formula  symmetry  method  remark  μ_e,⊥(300 K) along the strain-plane normal [cm² V⁻¹ s⁻¹]  directionally averaged hole mobility at 300 K [cm² V⁻¹ s⁻¹]  average hole mobility in the strained plane at 300 K [cm² V⁻¹ s⁻¹]
B2NP  Pmc21, orthorhombic  PBEsol on HSE06 bands + spin-orbit coupling  doubtful  722.0  892.0  391.7